Calculated properties

Calculations on Cd on Ga's site in β-Ga2O3 (C2/m) (charge -1, on the Ga site with 6 O at 1.94 to 2.07 Å, atom: Ga with 6 O at 1.90 to 2.08 Å, 3.1 Å from the defect) with HSE06 ΔSCF on r2SCAN geometries (remark: such values missed their lab check, which had only other elements) yield a core-level Ga 2p binding-energy shift (relative to the same site in the perfect crystal) of -0.52 eV and a core-level Ga 2p binding-energy shift (relative to the mean over Ga's sites in the perfect crystal) of -0.57 eV.
With LAK ΔSCF on r2SCAN geometries, we obtain for a Ga atom (with a share of the trapped electrons; neighbours O at 1.84, 1.88 and 1.97 Å; nearest metal Zn at 2.52 Å; 1.47 Å from the defect) at an O vacancy (charge 0; the missing O was bonded to 1 Ga and 2 Zn; nearest metals Ga at 1.5 Å, Zn at 1.7 Å, Zn at 1.9 Å, Ga at 2.7 Å and Ga at 2.7 Å) in amorphous InGaZnO4 (cooled at 270 K/ps) (remark: not checked against measurements; a learned potential made the glass; includes a lasting rearrangement of the glass) a core-level Ga 2p binding-energy shift (relative to its element's mean in the defect-free film) of -0.25 eV.